First-principles data

| crystal | system | functional | remark | rise of the departing fragment (at 101.75 fs) [Å] | rise of the departing fragment (at 127.65 fs) [Å] | rise of the departing fragment (at 153.57 fs) [Å] | rise of the departing fragment (at 183.97 fs) [Å] | rise of the departing fragment (at 218.18 fs) [Å] | rise of the departing fragment (at 256.99 fs) [Å] |
|---|---|---|---|---|---|---|---|---|---|
| monoclinic HfO2(-111), initially bare, with O replaced by 2 F at 0.8 per nm² | recoil ejection of HfF from the surface, one trajectory at a recoil energy of 22.75 eV, collective outward-normal kick to HfF including bridging ligands, 6 Hf-O and 2 F-Hf surface bonds, Hf 1.59 Å below the highest atom, 1.31 nm² cell, 0 K, departing species defined as the kicked atoms and any ligands hanging on them, excluding any that split off | r²SCAN molecular dynamics | may be off, as the trajectory didn't conserve energy well | 3.52 | 4.03 | 4.51 | 5.02 | 5.51 | 6.04 |